{"formula": "tetragonal CrMoO₄", "sg": "I4₁md", "xc": "r2SCAN+U", "average volume per atom [Å³/atom]": 10.6}